Calculations on Ti2Mn3Sb in #164 (double counting: fixed, bands: pbesol, kelvin: 600) with PBEsol+DMFT at 600 K with a fixed double counting yield a share of the density of states projected onto magnetic ions at the poorer gap edge in dynamical mean-field theory (0 if there is no gap or a wide band sets it) of 0.00 %.
With rev-vdW-DF2, we obtain for K2Sn2Se3 in #59 a formation energy from the elements of -0.74 eV per atom.
With HSE06 fit to orders, we obtain for CuMn2O3 in #8 (transition: Néel) a Curie-Weiss temperature from HSE06 energy mapping of -686 K.
Calculations on PtIn2GeS5 in #2 with r2SCAN+rVV10 yield a V/N of 21.2 Å³/atom.
Calculations on LaMnSi in #129 with r²SCAN yield a volumetric mass density of 5.54 g/cm³, an E_hull (compound itself excluded from the hull) of -43 meV per atom and a cohesive energy E_c of 4.55 eV per atom.
Calculations on YCr2Si2 in #139 with r²SCAN yield a bulk modulus B_0 of 101 GPa.
Calculations on Cu2Au2TiO4 in #11 with r2SCAN+U yield a formation energy from the elements of -1.39 eV per atom.
With r2SCAN+rVV10, we obtain for RuIrTeO6 in #4 a volumetric mass density of 8.17 g/cm³, an E_hull (compound itself excluded from the hull) of 42 meV per atom and an electronic density of states at the Fermi level N(E_F) of 0.19 per eV per atom.
Calculations on NaSrOsTcO6 in R3 with r²SCAN yield a net spin moment of 0.00 Bohr magnetons per atom.
Calculations on Ni3GeO5 in #166 with r2SCAN+U yield a volumetric mass density of 6.15 g/cm³ and an E_hull (compound itself excluded from the hull) of -2 meV per atom.
With r2SCAN+rVV10, we obtain for HfNbSe4 in #156 a V/N of 24.2 Å³/atom.
With r2SCAN+U, we obtain for Ba2VO4 in P21/c a G of 33 GPa and a Young's modulus E of 85 GPa.
With r²SCAN, we obtain for HfMnSn2 in #65 a V/N of 20.3 Å³/atom.
Calculations on LuInF6 in #225 with r²SCAN yield a G of 36 GPa and a Young's modulus E of 95 GPa.
With HSE, we obtain for Cd7CoCr22S40 in Cm a calculated E_g (direct) of 1.01 eV.
With r2SCAN+rVV10, we obtain for GeBPO5 in #14 a V/N of 11.6 Å³/atom.
With r2SCAN+rVV10, we obtain for Mg3SnP2Se2 in #26 a V/N of 25.4 Å³/atom.
With r²SCAN, we obtain for HfSi6 in Cmcm a V/N of 18.6 Å³/atom.
With r²SCAN, we obtain for a (102)-oriented surface of CdZnGe2As4 in #82 a surface energy of 0.65 J m⁻².
Calculations on Sr5Ru3 in #47 with r²SCAN yield a calculated energy gap of 0.00 eV.
Calculations on Al2Sn3N4 in #156 with r2SCAN+rVV10 yield a formation energy from the elements of -0.70 eV per atom.
Calculations on Cu2WO6 in P42/mnm with r2SCAN+U yield a volumetric mass density of 7.33 g/cm³ and an E_hull (compound itself excluded from the hull) of 166 meV per atom.
With r²SCAN, we obtain for the (001) surface of Na3BP2O8 in C2/c a surface energy of 0.53 J m⁻².
Calculations on a (312)-oriented surface of Sc2Au4ZnAl in #123 with r²SCAN yield a WF of 4.03 eV.
With r2SCAN+U, we obtain for CaCu3Ge4O12 in Im-3 (remark: not an altermagnet) a current spin polarization P (maximized over direction) of 0.00 %, a maximum altermagnetic splitting ΔE_max of 0.00 eV and an average AM spin splitting of 0.000 eV.
With r²SCAN, we obtain for Cs2Se2O7 in #1 a net spin moment of 0.00 Bohr magnetons per atom.
With r²SCAN, we obtain for ZrCoPd2 in #6 (remark: the magnetic order is undecided) a net spin moment of 0.34 Bohr magnetons per atom.
Calculations on LaMg3AlN4 in #84 (spin polarization neglected) with r²SCAN yield a V/N of 12.9 Å³/atom.
With r²SCAN, we obtain for SrIrIn in #129 a G of 28 GPa and a Young's modulus E of 70 GPa.
Calculations on MgNi5As4 in #164 with r2SCAN+rVV10 yield a formation energy from the elements of -0.24 eV per atom.
Calculations on TiGeRuO6 in #14 with r²SCAN yield a volumetric mass density of 5.79 g/cm³, an E_hull (compound itself excluded from the hull) of 15 meV per atom and a cohesive energy E_c of 5.64 eV per atom.
Calculations on BiSbSe4 in #8 with r2SCAN+rVV10 yield a volumetric mass density of 6.47 g/cm³, an E_hull (compound itself excluded from the hull) of 10 meV per atom and a cohesive energy E_c of 2.99 eV per atom.